Simulation summary

With transition-state theory on r²SCAN+rVV10, we obtain for the reaction Si-H* + Si2Cl6 → Si-Si(SiCl3)Cl2* + HCl (ligand exchange on a hydrogen-ended surface; SiCl3 = trichlorosilyl) on (111) face of silicon with one hydrogen atom chemisorbed on every outermost atom (1.15 nm² cell) (remark: not checked against measurements) a log10 of the barrier-crossing rate in s⁻¹ per vacant site from the gas phase at 100 °C and 1 Torr of -27.8, a log10 of the barrier-crossing rate in s⁻¹ per vacant site from the gas phase at 200 °C and 1 Torr of -21.8, a log10 of the barrier-crossing rate in s⁻¹ per vacant site from the gas phase at 300 °C and 1 Torr of -17.8, a log10 of the barrier-crossing rate in s⁻¹ per vacant site from the gas phase at 400 °C and 1 Torr of -15.0, a log10 of the rate constant (s⁻¹) for reaction from the adsorbed state at 100 °C of -19.4 and a log10 of the rate constant (s⁻¹) for reaction from the adsorbed state at 200 °C of -12.7.
Calculations on the etch step (*Ge)2(*GeCl)SiCl + HCl(g) → (*Ge)(*GeCl)SiCl2 + *GeH (HCl breaking the Si-Ge back bond) on Si$_{0.5}$Ge$_{0.5}$(100)-(2×1):Cl (one Cl per dimer atom) (at the Si that starts bonded to Cl at 2.04, Ge at 2.38, Ge at 2.39 and Ge at 2.46 Å, whose 2.38 Å bond breaks, 1.22 nm² cell) with transition-state theory on rev-vdW-DF2//r²SCAN+rVV10 (remark: r2SCAN+rVV10 missed its lab check on barriers; one random arrangement of the alloy) yield a log₁₀ of the barrier-crossing rate (s⁻¹ per free site) from the gas phase at 25 °C and 1 Torr of -19.9, a log₁₀ of the barrier-crossing rate (s⁻¹ per free site) from the gas phase at 250 °C and 1 Torr of -10.2, a log₁₀ of the barrier-crossing rate (s⁻¹ per free site) from the gas phase at 600 °C and 1 Torr of -4.9, a log10 of the rate constant in s⁻¹ for reaction from the adsorbed state at 25 °C of -13.5 and a log10 of the rate constant in s⁻¹ for reaction from the adsorbed state at 250 °C of -3.0.
With transition-state theory on ωB97M-V//r²SCAN+rVV10, we obtain for the reaction N-AlMe2* + NH3 → N-AlMe(NH2)* + CH4 (co-reactant's ligand exchange; following N-H* + AlMe3 → N-AlMe2* + CH4; the grafted Al is bonded to one N and one NH2 of the surface) on AlN(10$\bar{1}$0) surface with every top-layer Al capped by one NH$_{2}$ and every top-layer N capped by one H (0.93 nm² cell) (remark: r2SCAN+rVV10 missed its lab check on barriers; a higher saddle may lie on the way) a log10 r (r in s⁻¹ per free site), from the gas phase at 1 Torr and 100 °C of -15.7, a log10 r (r in s⁻¹ per free site), from the gas phase at 1 Torr and 200 °C of -11.7, a log10 r (r in s⁻¹ per free site), from the gas phase at 1 Torr and 300 °C of -9.1, a log10 r (r in s⁻¹ per free site), from the gas phase at 1 Torr and 400 °C of -7.3, a log10 of the rate constant in s⁻¹ from the adsorbed state at 100 °C of -10.1 and a log10 of the rate constant in s⁻¹ from the adsorbed state at 200 °C of -5.3.
Calculations on the reaction O-Mo(NMe2)3* + H2O → O-Mo(NMe2)2(OH)* + HNMe2 (co-reactant's ligand exchange; following O-H* + Mo(NMe2)4 → O-Mo(NMe2)3* + HNMe2; the grafted Mo is bonded to one O of the surface) on α-cristobalite SiO$_{2}$(101) surface with a single-silanol density of 4.9 nm⁻² (1.63 nm² cell) with transition-state theory on r²SCAN+rVV10 (remark: this method missed its lab check on barriers; a lower path may exist; the products lie above the transition state) yield a log10 r (r in s⁻¹ per free site), from the gas phase at 1 Torr and 300 °C of 4.7, a log10 r (r in s⁻¹ per free site), from the gas phase at 1 Torr and 400 °C of 4.2, a log10 of the rate constant in s⁻¹ from the adsorbed state at 100 °C of 9.6, a log10 of the rate constant in s⁻¹ from the adsorbed state at 200 °C of 10.1, a log10 of the rate constant in s⁻¹ from the adsorbed state at 300 °C of 10.3 and a log10 of the rate constant in s⁻¹ from the adsorbed state at 400 °C of 10.5.
Calculations on the reaction O-Hf(NEtMe)3* + H2O → O-Hf(NEtMe)2(OH)* + HNEtMe (co-reactant's ligand exchange; following O-H* + Hf(NEtMe)4 → O-Hf(NEtMe)3* + HNEtMe; the grafted Hf is bonded to two O and one OH of the surface) on m-ZrO$_{2}$(001) surface hydroxylated with 7.5 bridge-bonded OH per nm² (1.07 nm² cell) with transition-state theory on HSE06-D3(BJ)//r²SCAN+rVV10 (remark: r2SCAN+rVV10 missed its lab check on barriers; a higher saddle may lie on the way; the barrier may be largely the molecule's release from another site) yield a log10 r (r in s⁻¹ per free site), from the gas phase at 1 Torr and 100 °C of 2.1, a log10 r (r in s⁻¹ per free site), from the gas phase at 1 Torr and 200 °C of 2.0, a log10 r (r in s⁻¹ per free site), from the gas phase at 1 Torr and 300 °C of 1.9, a log10 r (r in s⁻¹ per free site), from the gas phase at 1 Torr and 400 °C of 1.9, a log10 of the rate constant in s⁻¹ from the adsorbed state at 100 °C of 2.3 and a log10 of the rate constant in s⁻¹ from the adsorbed state at 200 °C of 4.4.
With transition-state theory on rev-vdW-DF2//r²SCAN+rVV10, we obtain for the reaction GeH4(g) + H* → GeH3* + H2(g) (exchange with a surface group; the molecule's H atom bonds to the surface group's H atom, and the rest of the molecule stays on the surface) at a surface N adatom on GaN(0001)-(2×2):H with N adatoms (1.05 nm² cell) (remark: not checked against measurements) a log10 r (r in s⁻¹ per free site), from the gas phase at 1 Torr and 700 °C of -5.2, a log10 r (r in s⁻¹ per free site), from the gas phase at 1 Torr and 900 °C of -3.8 and a log10 r (r in s⁻¹ per free site), from the gas phase at 1 Torr and 1100 °C of -2.7.
With transition-state theory on HSE06-D3(BJ)//r²SCAN+rVV10, we obtain for the reaction Si3H8(g) + H* → Si2H5* + SiH4(g) (exchange with a surface group; the molecule's Si atom gives one of its own H atoms to the leaving group, and takes the surface's) at a surface Ge atom on Ge(111) surface with H termination (1.25 nm² cell) (remark: not checked against measurements) a log10 r (r in s⁻¹ per free site), from the gas phase at 1 Torr and 300 °C of -9.3, a log10 r (r in s⁻¹ per free site), from the gas phase at 1 Torr and 400 °C of -7.7, a log10 r (r in s⁻¹ per free site), from the gas phase at 1 Torr and 500 °C of -6.5, a log10 of the rate constant in s⁻¹ from the adsorbed state at 300 °C of -2.1, a log10 of the rate constant in s⁻¹ from the adsorbed state at 400 °C of 0.1 and a log10 of the rate constant in s⁻¹ from the adsorbed state at 500 °C of 1.6.
Calculations on the etch step (*N)3Si(NH2) + H2O(g) → (*N)3Si(OH) + NH3(g) (H2O replacing NH2) on a-Si$_{3}$N$_{4}$ surface at coverages of 4.3 nm⁻² for NH$_{2}$ and 4.3 nm⁻² for NH (at the Si that starts bonded to N at 1.72, N at 1.75, N at 1.77 and N at 1.77 Å, whose 1.72 Å bond breaks, 1.16 nm² cell) with transition-state theory on rev-vdW-DF2//r²SCAN+rVV10 (remark: r2SCAN+rVV10 missed its lab check on barriers; its edge-sharing tetrahedra may be unusually reactive; one patch of a glass that a learned potential made; one site of one small amorphous model; the surface is metastable, as it has a lower form) yield a log₁₀ of the barrier-crossing rate (s⁻¹ per free site) from the gas phase at 25 °C and 1 Torr of -12.5, a log₁₀ of the barrier-crossing rate (s⁻¹ per free site) from the gas phase at 250 °C and 1 Torr of -6.6, a log₁₀ of the barrier-crossing rate (s⁻¹ per free site) from the gas phase at 600 °C and 1 Torr of -3.3, a log10 of the rate constant in s⁻¹ for reaction from the adsorbed state at 25 °C of -12.4, a log10 of the rate constant in s⁻¹ for reaction from the adsorbed state at 250 °C of -2.1 and a log10 of the rate constant in s⁻¹ for reaction from the adsorbed state at 600 °C of 3.4.
Calculations on the etch step (*C)3SiH + H2O(g) → (*C)3Si(OH) + H2(g) (H2O replacing H) on 4H-SiC(0001) surface with each topmost Si atom terminated by one H atom (0.98 nm² cell) with transition-state theory on HSE06-D3(BJ)//r²SCAN+rVV10 with a CCSD(T) cluster correction (remark: r2SCAN+rVV10 missed its lab check on barriers; on the hexagonally stacked one of this polytype's two terraces) yield a log₁₀ of the barrier-crossing rate (s⁻¹ per free site) from the gas phase at 25 °C and 1 Torr of -26.0, a log₁₀ of the barrier-crossing rate (s⁻¹ per free site) from the gas phase at 250 °C and 1 Torr of -13.9, a log₁₀ of the barrier-crossing rate (s⁻¹ per free site) from the gas phase at 600 °C and 1 Torr of -7.4 and a log10 of the rate constant in s⁻¹ for reaction from the adsorbed state at 25 °C of -20.0.
Calculations on the etch step *PH + HBr(g) → Br (on 2 In) + *PH-H (HBr splitting its H-Br bond) on InP(100)-(2×2), ending in P dimers with one H each (1.39 nm² cell) with transition-state theory on HSE06-D3(BJ)//r²SCAN+rVV10 (remark: not checked against measurements) yield a log10 r (r in s⁻¹ per free site) from the gas phase at 1 Torr, 25 °C of 1.4, a log10 r (r in s⁻¹ per free site) from the gas phase at 1 Torr, 250 °C of 2.0, a log10 r (r in s⁻¹ per free site) from the gas phase at 1 Torr, 600 °C of 2.5, a log10 of the rate constant (s⁻¹) from the adsorbed state at 25 °C of 2.4, a log10 of the rate constant (s⁻¹) from the adsorbed state at 250 °C of 6.8 and a log10 of the rate constant (s⁻¹) from the adsorbed state at 600 °C of 9.2.
Calculations on the ligand transfer F* + Zn(C2H5)2 → C2H5* + ZnF(C2H5), which hands C2H5 to a top Hf atom (originally bonded to 5 F and 3 O) on F-covered monoclinic HfO$_{2}$($\bar{1}$11), 18.3 F atoms/nm² (1.31 nm² cell) with transition-state theory on RPBE//r²SCAN+rVV10 (remark: r2SCAN+rVV10 missed its lab check on barriers; a higher saddle may lie on the way; the products lie above the transition state; the starting site has a lower form; the surface is metastable, as it has a lower form) yield a log10 r (r in s⁻¹ per free site) from the gas phase at 1 Torr, 150 °C of -8.6, a log10 r (r in s⁻¹ per free site) from the gas phase at 1 Torr, 250 °C of -6.8 and a log10 r (r in s⁻¹ per free site) from the gas phase at 1 Torr, 350 °C of -5.6.
Calculations on the reaction B2H6 → H* + B2H5* (dissociative adsorption) on bare Cu(111) (0.88 nm² cell) with transition-state theory on rev-vdW-DF2//r²SCAN+rVV10 (remark: r2SCAN+rVV10 missed its lab check on barriers) yield a log10 r (r in s⁻¹ per free site), from the gas phase at 1 Torr and 100 °C of -1.7, a log10 r (r in s⁻¹ per free site), from the gas phase at 1 Torr and 200 °C of -0.9, a log10 r (r in s⁻¹ per free site), from the gas phase at 1 Torr and 300 °C of -0.3, a log10 r (r in s⁻¹ per free site), from the gas phase at 1 Torr and 400 °C of 0.1 and a log10 of the rate constant in s⁻¹ from the adsorbed state at 100 °C of 7.3.
With transition-state theory on HSE06-D3(BJ)//r²SCAN+rVV10, we obtain for the ligand transfer F* + SiCl4 → Cl* + SiFCl3, which hands Cl to a top Al atom (originally bonded to 6 F; already with 1 Cl in place of as many F) on 6-coordinate surface site on α-AlF$_{3}$(01$\bar{1}$2) (1.92 nm² cell) (remark: r2SCAN+rVV10 missed its lab check on barriers; the products lie above the transition state) a log10 r (r in s⁻¹ per free site) from the gas phase at 1 Torr, 150 °C of -15.0, a log10 r (r in s⁻¹ per free site) from the gas phase at 1 Torr, 250 °C of -12.0, a log10 r (r in s⁻¹ per free site) from the gas phase at 1 Torr, 350 °C of -9.9, a log10 of the rate constant (s⁻¹) from the adsorbed state at 150 °C of -10.1, a log10 of the rate constant (s⁻¹) from the adsorbed state at 250 °C of -5.9 and a log10 of the rate constant (s⁻¹) from the adsorbed state at 350 °C of -3.0.